Calculated properties

Calculations on copper replacing titanium (CuTi) in anatase (titanium dioxide) (total spin moment of 5 μB in the +2 charge state and 4 μB in the +1 charge state) with HISS (remark: the same atoms are lower as another defect; a lower electronic state was found; a real capture probably passes through an excited state; such barriers missed their lab check, and real ones can be far lower) yield an Eb (Marcus), electron capture, q = +2 of 0.93 eV.

Calculations on the Cu(111)/Si-terminated 3C-SiC(111) coincidence interface containing F (areal solute density 1/0.72 nm⁻², commensurate 13:9 surface cells, θ = 13.9°, ε(SiC) = -1.4%, -1.4%) with PBEsol (remark: the same calculation in r2SCAN missed its lab check; an idealized interface, with no sites tried inside the SiC; the conductor would break within itself first) yield a Δ(2γ_int) per solute atom in the Rice-Wang model, solute on the Cu fracture surface (negative = embrittling) of -0.29 eV.

With rev-vdW-DF2, we obtain for OH on Ni/Si-terminated NiSi(111) with 13.0 preadsorbed O atoms/nm² (cell cross-section 1.16 nm^2) (remark: the surface itself rearranges; the layer rearranges into a lower form than its reference; an adsorbed state may be short-lived; the layer has a lower arrangement that the search missed; may include a further rebuilding of the surface) a Bader charge on the adsorbate (net) of -0.76 e, an adsorption-induced work function change of 0.15 eV and a highest adsorbate normal-mode frequency (harmonic approximation) of 3625 cm⁻¹.

With r²SCAN+rVV10, we obtain for the etch step (*Si)2(*SiH)Si• + CCl4(g) → (*Si)2(*SiH)SiCl + CCl3(g) (the dangling bond taking Cl from CCl4) on H-Si(100) surface (2×1, 1 H on each dimer atom) (supercell cross-section 1.18 nm²) a dipole moment change Δμz per cell (z pointing out of the surface, after minus before the step, any volatile product removed) of -0.12 e Å.

With HSE06-D3(BJ)//r²SCAN+rVV10, we obtain for the etch step (*N)(*O)2Si(NH2) + HF(g) + NH3(g) → (*O)2SiF(NH2) + *NH + NH3(g) (HF breaking the Si-N back bond, with NH3 as the proton's relay) on amorphous Si2N2O surface bearing 1.7 NH2 groups, 3.4 OH groups and 3.4 NH groups per square nanometer (central Si with r(Si–O) = 1.63, 1.64 Å and r(Si–N) = 1.71, 1.72 Å before reaction, scissile bond 1.72 Å, A_cell = 1.18 nm²) (remark: its edge-sharing tetrahedra may be unusually reactive; one patch of a glass that a learned potential made; one site of one small amorphous model; the surface is metastable, as it has a lower form) a theoretical HOMO–LUMO gap of the thin slab after the step (including surface states, any gaseous product removed) of 5.12 eV, a highest occupied energy level of the slab relative to vacuum after the reaction step and removal of any gaseous product of -6.15 eV and a lowest unoccupied energy level of the slab relative to vacuum after the reaction step and removal of any gaseous product of -1.03 eV.

With PW6B95-D3(BJ)//ωB97X-D3(BJ), we obtain for the vapor-phase conversion of IrH(PF3)3 into IrH(SiH3)2(PF3)3 via Si2H6 oxidative addition (remark: the same calculation in ωB97M-V missed its lab check on transition metals' reaction enthalpies) an enthalpy of reaction at 298 K of -182.1 kJ/mol.

Calculations on the ligand transfer F* + Hhfac → hfac* + HF, which hands hfac to a top Sn atom (originally bonded to 6 F) on SnF4(001) (1.65 nm² cell) with HSE06-D3(BJ)//r²SCAN+rVV10 (remark: not checked against measurements) yield an adsorption energy of the reactant in the initial state, negative when bound of -0.30 eV, a ΔE (separated reactants → separated products) of 0.16 eV, an energy change from the separated reactants to the products as adsorbed, desorption not included of 0.17 eV and a desorption energy of the volatile product of -0.01 eV.

Calculations on an O atom (bonded to 3 Ga; to 2 Ga without the defect; 3.78 Å from the defect) at an O vacancy (charge +2; the missing O was bonded to 3 Ga; nearest metals Ga at 2.3 Å, Ga at 2.3 Å, Ga at 2.5 Å, Ga at 3.1 Å and Ga at 3.1 Å) in Ga2O3 in the amorphous state with HSE06 on r²SCAN geometries (remark: such values missed their lab check; a learned potential made the glass) yield a ¹⁷O quadrupolar coupling constant C_Q of 5.25 MHz.